Crystal	Space group	Method	Remark	Result
B8 Nd2 O15	P2/c	r²SCAN shifted to the HSE06 gap	4f levels left out	photon energy hν at the 1 per micron onset of direct absorption 7.26 eV; calculated blueshift of the absorption onset from the bandgap 0.25 eV; photon energy hν at the 10 per micron onset of direct absorption 7.75 eV; linear absorption coefficient (direct transitions, 589 nm) 0.00 per μm; maximum theoretical PV efficiency for a 0.5-micrometer-thick absorber (direct absorption only) 0.0 %
Fe2 Pt5	C2/c	DFT (r2SCAN)	-	mean atomic volume 15 Å^3/atom
C1 P2 Te3 Y6	C2/m	DFT (r2SCAN)	-	interband imaginary permittivity ε″ at 0.5 eV 1.6; interband imaginary permittivity ε″ at 0.75 eV 0.54; interband imaginary permittivity ε″ at 1 eV 0.59; interband imaginary permittivity ε″ at 1.25 eV 0.87; interband imaginary permittivity ε″ at 1.5 eV 0.93; interband imaginary permittivity ε″ at 2 eV 5.9
Rb2WI2Br4	I4/mmm	r²SCAN+U+rVV10	-	conduction-band density-of-states effective mass 2.4 m_e; CB effective density of states at 300 K 9.5e+19 per cm³; energy separation to the next conduction band of the same spin 1.04 eV; hole effective mass 2.0 m_e; effective hole mass for density of states calculations 5.3 m_e; valence-band effective DOS at 300 K 3.1e+20 per cm³
Li2 O4 Sn1 Sr1	I-42m	DFT (r2SCAN)	-	O NQCC (absolute value) 4.94 MHz; highest zero-field quadrupole resonance frequency of the O nuclei 1.48 MHz
C1 La8 S3 Se4	R-3m	r²SCAN+rVV10	-	mean energy of the filled selenium 4p states measured from the Fermi level -4.09 eV; S 3p orbital occupancy per atom 4.5; mean energy of the filled sulfur 3p states measured from the Fermi level -4.67 eV
C9H15BN8	P-1	r²SCAN+rVV10	-	mean Bader atomic volume of carbon 9.5 Å3; mean Bader atomic volume of hydrogen 6.7 Å3; mean Bader atomic volume of boron 2.4 Å3; mean Bader atomic volume of nitrogen 13.6 Å3
Ga4 Hg3 I4	C2/m	r²SCAN+rVV10	-	mean atomic volume 33 Å^3/atom
Br1 F2 K1	R-3m	DFT (r2SCAN)	-	formation energy relative to the convex hull 0.0 meV per atom; energy of cohesion 2.86 eV atom⁻¹; density 2.73 g/cc
Cl8 Eu1 Tl2	P2/c	r²SCAN+rVV10	-	thallium electric field gradient (Vzz) 24.5 ×10²¹ V/m²; EFG asymmetry (Tl) 0.41; europium electric field gradient (Vzz) -4.23 ×10²¹ V/m²; EFG asymmetry (Eu) 0.64; Eu NQCC (absolute value) 92.3 MHz; highest zero-field quadrupole resonance frequency of the Eu nuclei 25.9 MHz
Sc5 Y1	R32	DFT (r2SCAN)	-	Y 4d orbital occupancy per atom 2.4; mean energy of the filled yttrium 4d states measured from the Fermi level -1.14 eV; Sc 3d orbital occupancy per atom 1.8; mean energy of the filled scandium 3d states measured from the Fermi level -0.93 eV
Cl8 In2 K1 Pa1	P2/m	r²SCAN+rVV10	-	energy separation ΔE to the next valence band 0.20 eV